DFT results

At the DFT (r2SCAN) level, Ba3ZnP3 (P1) (no spin) shows an energy of formation of -1.03 eV per atom.
According to DFT (r2SCAN), trigonal WNbInN₄ (No. 143) (remark: the magnetic order is undecided) has a largest atomic moment of 0.10 μB, a magnetisation of 0.00 T, a size of the spin polarisation at Fermi level of 1 % and a lead of parallel spins over the best other order of 1 meV per magnetic atom.
At the r²SCAN+rVV10 level, anatase (TiO₂) shows a calculated band gap of 2.51 eV. Measurements on it find a band gap of 3.3 eV (anatase, 298 K, stated as direct).
At the DFT (r2SCAN) level, SbB2O2F5 (P-1) shows a bulk modulus of 15 GPa.
At the DFT (r2SCAN) level, Gd3Sc5O12 (Ia-3d) shows an energy of formation of -3.72 eV per atom.
According to r²SCAN+U, monoclinic VNb₂O₅ (No. 9) has a net moment of 0.00 μB per atom.
At the r²SCAN+rVV10 level, trigonal MoCrGaTe₄ (No. 156) shows a volume of 27.4 Å³ per atom.
According to r²SCAN+rVV10, triclinic Ru₂MgO₈ (No. 1) has a density of 3.29 g/cm³, an energy above competing phases of 245 meV/atom and a cohesive energy of 4.51 eV/atom.